Simulation summary

We ran HSE06 at r²SCAN's lattice on a N substitutional on O next to a Ga substitutional on Si in α-quartz SiO2 (charge 0, C1 symmetry, atom: the defect's N, with 1 Si and 1 Ga as neighbours) and found that its Einstein frequency along the stiffest axis (all other atoms fixed) is 744 cm⁻¹. We ran r²SCAN on a F substitutional on O next to a C substitutional on O in monoclinic HfO2 (charge +2, at a 3-fold site of O, C1 symmetry, atom: the defect's F, with 3 Hf and 4 O as neighbours) and found that its Einstein frequency along the stiffest axis (all other atoms fixed) is 447 cm⁻¹, its single-atom vibrational frequency along the axis of intermediate stiffness with all other atoms frozen is 367 cm⁻¹ and its single-atom vibrational frequency in the softest direction with all other atoms frozen is 234 cm⁻¹. When a F substitutional on O in sinoite (Si2N2O) (charge -1, C1 symmetry, atom: the defect's F, with 1 Si as neighbours) is calculated with HSE06 at r²SCAN's lattice, the Einstein frequency along the stiffest axis (all other atoms fixed) is 465 cm⁻¹. We ran r²SCAN on N on O's site next to a vacancy of In in bixbyite In2O3 (Ia-3) (charge +4, C1 symmetry, atom: the defect's N, with 3 O as neighbours) (remark: further local modes may be missing) and found that its Einstein frequency along the stiffest axis (all other atoms fixed) is 1274 cm⁻¹, its single-atom vibrational frequency along the axis of intermediate stiffness with all other atoms frozen is 1107 cm⁻¹ and its single-atom vibrational frequency in the softest direction with all other atoms frozen is 673 cm⁻¹. We ran r²SCAN on a P substitutional on Si next to a Mg substitutional on Si in β-Si3N4 (charge 0, C1 symmetry, atom: the defect's P, with 4 N as neighbours) and found that its Einstein frequency along the stiffest axis (all other atoms fixed) is 737 cm⁻¹, its single-atom vibrational frequency along the axis of intermediate stiffness with all other atoms frozen is 613 cm⁻¹ and its single-atom vibrational frequency in the softest direction with all other atoms frozen is 563 cm⁻¹. When a vacancy of Zn next to interstitial H in InGaZnO4 (P2/m) (Ga and Zn ordered in rows, charge -1, Cs symmetry, atom: the defect's H, with 1 O as neighbours) is calculated with r²SCAN, the Einstein frequency along the stiffest axis (all other atoms fixed) is 3427 cm⁻¹, the single-atom vibrational frequency along the axis of intermediate stiffness with all other atoms frozen is 769 cm⁻¹ and the single-atom vibrational frequency in the softest direction with all other atoms frozen is 713 cm⁻¹. We ran r²SCAN on C in an interstitial position next to a substitutional Al impurity in diamond cubic Si (Fd-3m, cubic) (charge -1, Cs symmetry, atom: the defect's C, with 3 Si as neighbours) and found that its Einstein frequency along the stiffest axis (all other atoms fixed) is 1009 cm⁻¹, its single-atom vibrational frequency along the axis of intermediate stiffness with all other atoms frozen is 682 cm⁻¹ and its single-atom vibrational frequency in the softest direction with all other atoms frozen is 186 cm⁻¹. We ran r²SCAN on a Nb substitutional on Zr next to a N substitutional on O in monoclinic ZrO2 (charge 0, at a 4-fold site of O, C1 symmetry, atom: the defect's N, with 1 Nb, 3 Zr and 4 O as neighbours) and found that its Einstein frequency along the stiffest axis (all other atoms fixed) is 685 cm⁻¹, its single-atom vibrational frequency along the axis of intermediate stiffness with all other atoms frozen is 525 cm⁻¹ and its single-atom vibrational frequency in the softest direction with all other atoms frozen is 470 cm⁻¹. We ran r²SCAN on C on Si's site next to F on C's site in 4H-SiC (P63mc) (4H polytype, charge 0, Cs symmetry, atom: the defect's F, with 1 Si as neighbours) and found that its Einstein frequency along the stiffest axis (all other atoms fixed) is 645 cm⁻¹, its single-atom vibrational frequency along the axis of intermediate stiffness with all other atoms frozen is 284 cm⁻¹ and its single-atom vibrational frequency in the softest direction with all other atoms frozen is 218 cm⁻¹. We ran PBEsol at r²SCAN's lattice on a Si substitutional on Al next to a Hf substitutional on Al in theta-Al2O3 (charge -1, Cs symmetry, atom: the defect's Si, with 4 O as neighbours) and found that its Einstein frequency along the stiffest axis (all other atoms fixed) is 505 cm⁻¹. We ran PBEsol at r²SCAN's lattice on an O substitutional on N next to a Ge substitutional on Al in wurtzite AlN (charge -2, Cs symmetry, atom: the defect's O, with 3 Al as neighbours) and found that its Einstein wavenumber ν̃_E in the stiffest direction with the remaining atoms held fixed (supercell of 72 sites, one k-point) is 612 cm⁻¹. When H in an interstitial position next to H in an interstitial position in diamond-cubic Ge (Fd-3m, cubic) (at the measured lattice, charge 0, Cs symmetry, atom: one of the defect's two H, with 1 H as neighbours) is calculated with r²SCAN (remark: the cell may be too small), the Einstein frequency along the stiffest axis (all other atoms fixed) is 2899 cm⁻¹, the single-atom vibrational frequency along the axis of intermediate stiffness with all other atoms frozen is 564 cm⁻¹ and the single-atom vibrational frequency in the softest direction with all other atoms frozen is 447 cm⁻¹. We ran r²SCAN on a C substitutional on O in ordered Hf0.5Zr0.5O2 (Pc, monoclinic) (polar orthorhombic phase, Hf and Zr in alternate (001) planes, charge +2, at a 4-fold site of O, C1 symmetry, atom: the defect's C, with 2 O, 1 Hf and 2 Zr as neighbours) and found that its Einstein frequency along the stiffest axis (all other atoms fixed) is 783 cm⁻¹, its single-atom vibrational frequency along the axis of intermediate stiffness with all other atoms frozen is 712 cm⁻¹ and its single-atom vibrational frequency in the softest direction with all other atoms frozen is 492 cm⁻¹. We ran r²SCAN on a native O interstitial in β-Ga2O3 (charge +1, at a 3-fold site of O, C1 symmetry, atom: the defect's O, with 1 O and 1 Ga as neighbours) and found that its Einstein frequency along the stiffest axis (all other atoms fixed) is 841 cm⁻¹, its single-atom vibrational frequency along the axis of intermediate stiffness with all other atoms frozen is 383 cm⁻¹ and its single-atom vibrational frequency in the softest direction with all other atoms frozen is 268 cm⁻¹. We ran HSE06 at r²SCAN's lattice on antisite Si on the Hf sublattice in hafnon (HfSiO4) (charge -1, C1 symmetry, atom: the defect's Si, with 3 O as neighbours) and found that its Einstein frequency along the stiffest axis (all other atoms fixed) is 468 cm⁻¹. We ran r²SCAN on C on S's site next to interstitial H in 2H-MoS2 (P63/mmc) (2H polytype, at the measured lattice, charge -1, C3v symmetry, atom: the defect's H, with 1 C as neighbours) and found that its Einstein frequency along the stiffest axis (all other atoms fixed) is 2972 cm⁻¹, its single-atom vibrational frequency along the axis of intermediate stiffness with all other atoms frozen is 815 cm⁻¹ and its single-atom vibrational frequency in the softest direction with all other atoms frozen is 815 cm⁻¹.